{"formula": "MoPd6Al", "sg": "P4/mmm, no. 123", "case": "Pb substituting for Al (Pb_{Al}), substituted fraction x = 1/4", "xc": "PBEsol", "a-axis lattice constant [angstrom]": 3.875, "unit cell dimension c [angstrom]": 7.833, "average distance from the dopant site to its 12 nearest neighbors [angstrom]": 2.831, "per-atom volume change ΔV/V0 [%]": 1.965}
{"formula": "(100)-oriented ZrTiAs surface", "sg": "I4/mmm, no. 139", "case": "5.6 Å slab", "xc": "LDA", "vacuum work function [eV]": 3.97}
{"formula": "(10-10)-oriented Mn2Co3Ge surface", "sg": "P-3m1, no. 164", "case": "3.5 Å slab", "xc": "PBEsol", "vacuum work function [eV]": 4.36}
{"formula": "LaPtBi", "sg": "P63mc", "case": "(11-20) surface, 7.1 Å film", "xc": "HSE06", "remark": "doubtful: it includes the strain energy of another functional's geometry", "surface energy per unit area [J/m²]": 0.96}
{"formula": "Y2Sc3InN6", "sg": "P2/m, no. 10", "case": "As substituting for N (As_{N}) (next to 4 Sc and 2 Y), substituted fraction x = 1/12", "xc": "SOGGA", "remark": "doubtful: it includes the strain energy of another functional's geometry", "substitution energy [eV]": 3.57}
{"formula": "AlB2-type YB2", "sg": "P6/mmm, no. 191", "xc": "PBEsol", "near-Fermi-level density of states (DOS, window half-width ≈ 0.4 eV) [states/eV per atom]": 0.357}
{"formula": "NpRu2Si2", "sg": "I4/mmm, no. 139", "xc": "PBEsol+SOC", "calculated electronic band gap [eV]": 0.00}
{"formula": "Sc2TiNbGe2", "sg": "P-4m2, no. 115", "case": "Y substituting for Sc (Y_{Sc}), substituted fraction x = 1/8", "xc": "PET-MAD-S 1.6 (machine-learned potential)", "substitution energy [eV]": 0.11}